DFT results

wurtzite AlN in P63mc, Mg on Al's site next to Zn on Al's site, charge 0, spin 1, about Cs symmetry, nucleus: N with 2 Al at 1.88 Å, 1 Mg at 2.06 Å and 1 Zn at 2.06 Å, with the most spin
functional: r²SCAN on HSE06 geometries
quadrupole coupling eQVzz/h of ¹⁴N: 4.47 MHz
net spin on the atom (in its Voronoi cell): 0.589 electrons

hydroxylated wurtzite ZnO(10-10) with 3.0 terminal OH, 3.0 bridging OH and 3.0 H2O per nm², reaction O-H* + Si2Cl6 → O-Si(SiCl3)Cl2* + HCl (first ligand exchange; SiCl3 = trichlorosilyl), 1.34 nm² surface cell
functional: r²SCAN+rVV10
remark: this method missed its lab check on barriers; a barrierless path may exist; a lower path may exist
transition-state energy (relative to the separated reactants): -0.33 eV
reverse barrier (from an intermediate): 0.97 eV
overall barrier (largest rise from any state to a later one, desorption included): 0.40 eV

amorphous InGaZnO_x (In/Ga/Zn molar ratio 1/1/2), O atom (bonded to 1 In, 2 Ga and 1 Zn; to 2 Ga and 1 Zn without the defect; 3.61 Å from the defect) at an O vacancy (charge +2; the missing O was bonded to 1 In and 2 Ga; nearest metals Ga at 1.8 Å, In at 2.4 Å, Ga at 2.7 Å, Ga at 3.2 Å and In at 3.6 Å)
functional: DFT-r2SCAN
remark: such values missed their lab check; a learned potential made the glass
quadrupole coupling C_Q of ¹⁷O: 2.81 MHz
field-gradient asymmetry η: 0.60

slab of Si(110) whose top-layer atoms are each capped with one H, etch step H2O2(g) → H2O (near the surface, with no covalent bond to it) + O (on the site's own Si and its neighbour Si), with the surface's Si-Si (the named bond) parted (the first reaction of H2O2 near the Si-Si chain bond of (*Si)(*SiH)Si(OH)2; once the site has reacted with 1 H2O), 1.25 nm² surface cell
functional: transition-state theory on rev-vdW-DF2//r²SCAN+rVV10
remark: r2SCAN+rVV10 missed its lab check on barriers; another bond may react more easily
log10 of the rate of crossing the barrier in s⁻¹ (from the gas at 1 Torr, per free site, 25 °C): 0.8
log10 of the rate of crossing the barrier in s⁻¹ (from the gas at 1 Torr, per free site, 250 °C): 1.1
log10 of the rate of crossing the barrier in s⁻¹ (from the gas at 1 Torr, per free site, 600 °C): 1.5
log10 of the rate constant of crossing the barrier in s⁻¹ (from the adsorbed state, 25 °C): 3.2
log10 of the rate constant of crossing the barrier in s⁻¹ (from the adsorbed state, 250 °C): 7.1
log10 of the rate constant of crossing the barrier in s⁻¹ (from the adsorbed state, 600 °C): 9.4

HI* → H* + I* on I-precovered Mo(321) (6.3 I atoms/nm²), surface cell area 1.11 nm²
functional: r²SCAN+rVV10//rev-vdW-DF2
remark: the same calculation in rev-vdW-DF2 missed its lab check on clean surfaces' barriers; an adsorbed state may be short-lived
activation barrier from the adsorbed reactant: 0.09 eV

amorphous In-Ga-Zn oxide (In:Ga:Zn = 5:1:6), O atom (bonded to 1 Ga and 3 Zn; to 1 Ga and 2 Zn without the defect; 3.16 Å from the defect) at interstitial H (charge -1; as H on metal; nearest metals Zn at 1.6 Å, In at 2.6 Å, Zn at 2.7 Å, Ga at 3.1 Å and Zn at 3.1 Å)
functional: HSE06 on r²SCAN geometries
remark: such values missed their lab check; a learned potential made the glass; usually not the lowest form at this charge; includes a lasting rearrangement of the glass
quadrupole coupling C_Q of ¹⁷O: 3.09 MHz

monoclinic gallium(III) oxide, Ga-site Ce, octahedral Ga site, +1 charge state, free-carrier scattering neglected, defect concentration 1×10²⁰ cm⁻³
functional: HSE06 (partly with r²SCAN force constants) + T-matrix and Boltzmann transport
remark: the same calculation in r2SCAN missed its lab check on dopants that give free carriers; the longest shear waves are probably too slow
mean phonon-defect scattering rate from the mass change alone (1 THz): 0.089 ns⁻¹

amorphous gallium-zinc oxide (1:5 Ga:Zn), Zn atom (bonded to 3 O and 1 H; to 4 O without the defect; 1.65 Å from the defect) at an O vacancy holding one H (charge -1; as H on metal; the missing O was bonded to 4 Zn; nearest metals Zn at 1.9 Å, Zn at 2.0 Å, Zn at 2.1 Å, Zn at 2.2 Å and Zn at 3.4 Å)
functional: DFT-r2SCAN
remark: not checked against measurements; a learned potential made the glass; it may ionize in a larger cell; metals trap two of the electrons, and in HSE06 such forms are almost never as stable as charge +1; without the cell's charged background, about 0.2 eV higher per unit of positive charge; with the core hole its sign may differ
initial-state Zn 1s binding-energy shift (relative to its element's mean in the defect-free film): 0.40 eV
initial-state Zn 1s binding-energy shift (relative to the same atom without the defect): 0.26 eV